Simulation summary

Crystal, Case, Functional, Remark, "Core-level O 1s binding energy (from the vacuum level of the adsorbate-free surface, calibrated to one measured line) [eV]", Core-level O 1s binding-energy shift (relative to the substrate's own line) [eV], Initial-state part of the O 1s shift (relative to the substrate's own line) [eV], Final-state (screening) part of the O 1s shift (relative to the substrate's own line) [eV]
α-cristobalite SiO2(101) surface with 4.9 single silanol groups per nm², "surface O atom (bonded to H and Si, and to Mo of the adsorbate; level with the adsorbate-free surface's top heavy atom) beside the adsorbed product of the step O-MoCl2(OH)2* + H2O → O-MoCl(OH)3* + HCl (earlier: MoCl5 binds at O-H and loses Cl as HCl, then H2O replaces the grafted group's Cl with OH, releasing HCl (twice)), at a coverage of 0.61/nm²", r2SCAN ΔSCF on r2SCAN+rVV10 geometries, "its lab check passed, but had no case like this; the product may have lower forms", 539.01, 1.03, 0.81, 0.22